Calculated properties

detailed balance with unit sticking on r2SCAN+rVV10//rev-vdW-DF2 gives BH3/Cu(111) (remark: the same calculation in rev-vdW-DF2 missed its lab check on binding energies) a log10 of the rate constant for desorption in s⁻¹ at 200 °C of -2.4, a log10 of the rate constant for desorption in s⁻¹ at 300 °C of 0.8 and a log10 of the rate constant for desorption in s⁻¹ at 400 °C of 3.1.
HSE06//r2SCAN+rVV10 predicts that hydroxyl-terminated cubic bixbyite In2O3(111) carrying 3.4 bridging OH groups per nm², after 0.6 OH groups per nm² were each replaced by one Br (1.78 nm² supercell) has a vacuum level offset between the modified and unmodified surfaces (modified minus unmodified), referenced to the bulk-like region of the slab of 0.38 eV.
G0W0 from r2SCAN predicts that amorphous oxide of indium, gallium and zinc, metal atomic ratio 2:1:2 (remark: a learned potential made the glass; larger cells give narrower gaps) has a calculated Eg including tail states of 2.67 eV.
DD-r2SCAN predicts that Si_B in zinc-blende BAs (most stable geometry for each charge state) (remark: not checked against measurements) has a diagonal component of the isotropic elastic dipole tensor, P11 = P22 = P33 (charge state +1, EF at VBM, positive for lattice expansion) of 12.7 eV.
hybrid DFT (HSE06) gives a regular Al-O bond near the interface of Al2O3 on cation-terminated In0.5Ga0.5As(001) (1.3 Å into the amorphous Al2O3 from interface 1, the upper cation-terminated (001) face of In0.5Ga0.5As against Al2O3, total charge 0, reaction: among the atoms of Al-O + H2, a step that breaks Ga-O, O-Al, O-Al and H-H and forms Ga-H, In-O and O-H) (remark: one path at one site in one model; a more direct path may be much lower; the start differs between HSE06 and r2SCAN; not checked against measurements) a forward activation energy of 2.12 eV.
DFT-PBEsol gives Be on Hf's site in monoclinic HfO2 (space group P21/c) (charge -2, Be relaxed off the site, like an interstitial beside a vacancy) a distance r(Be–O) to the 4th nearest O (counting atoms neighbouring Be or its site before relaxation) of 2.90 Å, a Be–O bond-stretching force constant (4th closest O atom among the neighbours of Be and of its original site) of -1.1 eV/Å², a distance r(Be–O) to the 5th nearest O (counting atoms neighbouring Be or its site before relaxation) of 3.01 Å, a Be–O bond-stretching force constant (5th closest O atom among the neighbours of Be and of its original site) of -1.2 eV/Å², a distance r(Be–O) to the 6th nearest O (counting atoms neighbouring Be or its site before relaxation) of 3.02 Å and a Be–O bond-stretching force constant (6th closest O atom among the neighbours of Be and of its original site) of -1.0 eV/Å².
ωB97M-V//ωB97X-D3(BJ) gives dissociative ionization of gaseous LuBr3 into LuBr2 + Br⁺ + 2 e⁻ by electron impact (remark: not checked against measurements) a thermochemical threshold Eth(0 K) of 16.22 eV.
hybrid DFT (HSE06) predicts that V_O near the a-HfO2/a-InGaZnO4 interface (a-InGaZnO4 side, 4.0 Å from interface 1, site with 3 Ga nearest neighbors) (remark: one site in one model; this method missed its lab check) has a Fermi contact coupling of 69Ga at the atom carrying the most spin, charge state +1 of 2966.3 MHz.
RPBE//rev-vdW-DF2 gives the reaction CH3CH(CH3)OH* → CH3C(CH3)OH* + H* on Rh(111) precovered with 9.9 CO per nm² (1.01 nm² cell) (remark: the barrier may be too low, as DFT didn't follow the whole path; the reactant is unbound in this method, so this means little) a reaction barrier measured from the adsorbed reactant of 1.00 eV.
harmonic transition-state theory on RPBE//rev-vdW-DF2 predicts that the surface reaction CHCHCHCHC_ads → CHCHCHC_ads + CH_ads at the Al/Ni-terminated (110) surface of NiAl has a log10 of the forward rate constant in s⁻¹ at 200 °C of -4.6, a log10 of the forward rate constant in s⁻¹ at 300 °C of -1.6, a log10 of the forward rate constant in s⁻¹ at 400 °C of 0.5 and a 300 °C reverse rate constant per site at unit coverages, log10(k/s⁻¹) of 3.3.
r2SCAN+rVV10//rev-vdW-DF2 gives CH2NH* → CHNH* + H* on Si-terminated TiSi(210) (b < c < a) (remark: not checked against measurements) a reaction energy for separately adsorbed reactants and products of 0.12 eV.
r2SCAN+rVV10 gives H_Se in 2H-MoSe2 a Bader charge on H for defect charge state q = +1 of -0.44 e, a Bader charge on H for defect charge state q = 0 of -0.43 e and a Bader charge on H for defect charge state q = -1 of -0.42 e.
HSE06 ΔSCF on r2SCAN geometries gives an O atom (neighbours Zn at 2.04 Å (which has 4 O), Zn at 2.05 Å (4 O), Zn at 2.13 Å (4 O), In at 2.16 Å (5 O); 3.33 Å from the defect) at an O vacancy holding one H (charge +1; as H on metal; the missing O was bonded to 2 Ga and 1 Zn; nearest metals Ga at 1.9 Å, Zn at 2.7 Å, Ga at 3.1 Å, Zn at 3.2 Å and Ga at 3.3 Å) in amorphous InGaZnO4 of low density (5.24 g/cm³) (remark: not checked against measurements; a learned potential made the glass; without the cell's charged background, about 0.2 eV higher per unit of positive charge) a ΔEB(O 1s) with respect to the pristine-film O average of 0.32 eV.
optB88-vdW//rev-vdW-DF2 predicts that the reaction RhCp(CO)* → Rh(CO)* + (Cp)* on Al/Rh-terminated RhAl(110) (remark: this method puts whole depositions too far uphill) has a reaction energy for separately adsorbed reactants and products of 0.64 eV.
HISS gives interstitial H near the interface of SiO2 on the polar faces of Al0.25Ga0.75N (4.8 Å into the Al0.25Ga0.75N from interface 2, the N face, (000-1), of Al0.25Ga0.75N against SiO2, bonded to 1 N at charge +1, bonded to 2 Al + 1 Ga at charge -1) (remark: one site in one model; a metastable level in HSE06; the same calculation in HSE06 missed its lab check) a (+1/0) charge transition level above the VBM of Al0.25Ga0.75N of 4.53 eV and a (0/-1) charge transition level above the VBM of Al0.25Ga0.75N of 2.27 eV.
ωB97M-V//PBE0-D3(BJ) predicts that the gas-phase reaction TiCp2Cl2 + SiH4 → TiCp2HCl + SiH3Cl (remark: not checked against measurements) has a reaction enthalpy at 298 K of 22.1 kJ/mol, a ΔG_rxn at 298 K and 1 bar of 15 kJ/mol, a ΔG_rxn at 500 K and 1 bar of 10 kJ/mol and a ΔG_rxn at 700 K and 1 bar of 5 kJ/mol.
harmonic transition-state theory on optB88-vdW//rev-vdW-DF2 predicts that scission of NH3* into NH2* and H* on Si-terminated MnP-type RhSi(011) (cell axes ordered b < a < c) (remark: the same calculation in rev-vdW-DF2 missed its lab check on barriers) has a log10 of the forward rate constant in s⁻¹ at 200 °C of 5.3, a log10 of the forward rate constant in s⁻¹ at 300 °C of 6.6, a log10 of the forward rate constant in s⁻¹ at 400 °C of 7.4, a 300 °C reverse rate constant per site at unit coverages, log10(k/s⁻¹) of 4.3 and a log10 of the probability of reaction per surface impingement from the gas at 300 °C of -0.2.
r2SCAN+rVV10 predicts that Hf0.5Zr0.5O2:Ti (Pca2₁, Ti on 6.25% of cation sites) ((111) film, biaxial strain ε = +3%, one quasi-random cation arrangement in a Hf15Zr15Ti2O64 cell) has an average Bader charge of Ti of 2.36 e, an average Bader charge of Hf of 2.73 e, an average Bader charge of Zr of 2.69 e and an average Bader charge of O of -1.34 e.
optB88-vdW on rev-vdW-DF2 geometries predicts that an ordered monolayer of the carboxylic acid C7H6O2 (R-COOH → RCOO* + H*, R = phenyl, H* on a surface anion) on alpha-phase Al2O3 with a clean exposed (0001) plane (2.56 molecules/nm², 1 per cell) (remark: this kind of calculation missed its lab check; such changes were mostly too negative) has a ΔWF upon coating (vacuum-level offset, band bending not included) of -0.32 eV.
r2SCAN+rVV10 gives w-Al0.67Sc0.33N:La with La at 16.7% of cation sites ((0001) film, biaxial strain ε = -1%, one quasi-random cation arrangement in an Al24Sc16La8N48 cell) (remark: not checked against measurements) a static relative permittivity εr normal to c at constant strain of 13.59 and a static dielectric constant along c at fixed strain of 16.35.
hybrid DFT (HSE06) predicts that ScCu4In (space group F-43m) (r2SCAN structure) has a vF (Fermi-surface average) of 4.78 ×10⁵ m/s.
r2SCAN+rVV10 predicts that single In atom on freestanding h-BN monolayer with a 21.8° tilt grain boundary of pentagon-heptagon (5-7) pairs containing N-N bonds (in its adsorbed configuration, reached from the upper face) (remark: this method missed its lab check) has a Δz from the sheet mid-plane (positive upward) of 2.49 Å.
TASK predicts that a Ga vacancy near the buried interface between amorphous Al2O3 (top) and amorphous InGa3Zn2O8 (bottom) (depth in a-InGa3Zn2O8 = 2.2 Å, relative to interface 1) (remark: one site in one model; shallow levels aren't counted; the defect moves or rebonds away from this site; includes a wider rearrangement of the stack) has an equilibrium trap charge state with EF at Ev of a-InGa3Zn2O8 of 1 e and a defect charge state with the Fermi level at the conduction band edge of amorphous InGa3Zn2O8 of -3 e.
ωB97M-V//r2SCAN+rVV10 gives the reaction O-H* + Ru(tmm)(CO)3 → O-Ru(CO)3(tmm·H)* (Ru(tmm)(CO)3 = tricarbonyl(trimethylenemethane)ruthenium) at a full inhibitor layer of trimethoxy(propyl)silane (bound by Si(nPr)(OMe)3 + H* → SiC5H13O2* + CH4O; 1.6 per nm²), less one molecule per cell, on a-Ta2O5 (4.7 OH/nm²) (surface cell area 1.27 nm²) (remark: not checked against measurements; one patch of a glass that a learned potential made; the slab has a lower form) a transition-state energy referenced to the reactants at infinite separation of 0.65 eV, an energy barrier with respect to the adsorbed state of 1.42 eV, an inhibitor-induced shift in transition-state energy (inhibited minus uninhibited surface, each at its best site) of 0.41 eV and an E(adsorbed products) − E(separated reactants) of -1.01 eV.